{"formula": "In₃Al₂PSb₄", "sg": "R3m", "case": "(11-20) surface plane, 6.6 Å film", "xc": "PBEsol", "surface energy σ [J/m²]": 0.53}
{"formula": "MgCd₂SSe₂", "sg": "P3m1", "case": "(11-20) surface plane, 3.9 Å film", "xc": "r2SCAN", "remark": "doubtful: it includes the strain energy of another functional's geometry", "surface energy σ [J/m²]": 0.35}
{"formula": "Ti-Mo-Co compound Ti₃MoCo₂", "sg": "P4/mmm", "case": "(101) surface plane, 11.4 Å film", "xc": "MACE-MPA-0 (machine-learned potential)", "surface energy σ [J/m²]": 2.48}
{"formula": "indium gallium aluminum selenide In₂GaAlSe₆", "sg": "C2/c", "case": "(001) surface plane, 5.3 Å film", "xc": "HSE06", "surface energy σ [J/m²]": 0.09}
{"formula": "FrAsH", "sg": "C2/m", "case": "(010) surface plane, 11.5 Å film", "xc": "PET-MAD-S 1.6 (machine-learned potential)", "surface energy σ [J/m²]": 0.34}
{"formula": "Sr-Au-Ga-Sn compound SrAuGa₂Sn", "sg": "Imm2", "case": "(100) surface plane, 4.4 Å film", "xc": "PBEsol", "surface energy σ [J/m²]": 0.80}
{"formula": "erbium copper silicide ErCu₂Si₂", "sg": "I4/mmm", "case": "(100) surface plane, 5.9 Å film", "xc": "PBEsol", "surface energy σ [J/m²]": 1.69}
{"formula": "W-Mn-Ga compound WMn₂Ga", "sg": "P4/mmm", "case": "(110) surface plane, 6.3 Å film", "xc": "PBEsol", "surface energy σ [J/m²]": 2.41}